First-principles data

1. reaction Ir(MeCp)(chd)* → Ir(cyclo[C(CH2)CHCHCHCH])(chd)* + H* on Ir(211), chd: 1,3-cyclohexadiene: harmonic transition-state theory on r2SCAN+rVV10//rev-vdW-DF2 (remark: the same calculation in rev-vdW-DF2 missed its lab check on barriers; an adsorbate's ring lies on the surface, and has nearly left its metal) log₁₀ of the forward rate constant kf (s⁻¹) at 200 °C -0.6, log₁₀ of the forward rate constant kf (s⁻¹) at 300 °C 1.8, log₁₀ of the forward rate constant kf (s⁻¹) at 400 °C 3.5
2. reaction Mo((CH3)3CN)2Cl2* → Mo((CH3)3CN)2Cl* + Cl* on Mo(110) precovered with 2.3 (CH3)3CN per nm², surface cell area 1.75 nm²: harmonic transition-state theory on RPBE//rev-vdW-DF2 (remark: it may split as it lands; the saddle has no imaginary mode on a rigid slab; may be too fast, as any rise to the separated fragments isn't counted; the reactant is unbound in this method, so this means little) log₁₀ of the forward rate constant kf (s⁻¹) at 200 °C 13.0, log₁₀ of the forward rate constant kf (s⁻¹) at 300 °C 13.1, log₁₀ of the forward rate constant kf (s⁻¹) at 400 °C 13.1
3. the reaction Ru(cymene)(chd)* + O* → Ru(cyclo[C(CH(CH2)(CH3))CHCHC(CH3)CHCH])(chd)* + OH* on Ru(10-15) precovered with 5.9 O per nm², 1.69 nm² cell, chd: 1,3-cyclohexadiene, cymene: p-cymene: harmonic transition-state theory on RPBE//rev-vdW-DF2 (remark: the layer rearranges into a higher form than its reference, and a lower one may exist; an adsorbate's ring lies on the surface, and has nearly left its metal; an adsorbed state may be short-lived; it may split as it lands; the barrier may be far too high, as the path may not begin at the reactant's lowest pose; the search may have missed a lower arrangement of the layer; may be too fast, as any rise to the separated fragments isn't counted) lg(kf/s⁻¹) at 200 °C, site-normalised, unit coverages -6.2, lg(kf/s⁻¹) at 300 °C, site-normalised, unit coverages -2.9, lg(kf/s⁻¹) at 400 °C, site-normalised, unit coverages -0.6
4. dissociation of adsorbed CH3CH2I into adsorbed CH2CH2I and H on CH2CHCH2-precovered Rh(111) (3.0 CH2CHCH2 per nm²), surface cell area 1.01 nm²: harmonic transition-state theory on RPBE//rev-vdW-DF2 (remark: the reactant is unbound in this method, so this means little) log₁₀ of the forward rate constant kf (s⁻¹) at 200 °C -4.6, log₁₀ of the forward rate constant kf (s⁻¹) at 300 °C -1.8, log₁₀ of the forward rate constant kf (s⁻¹) at 400 °C 0.2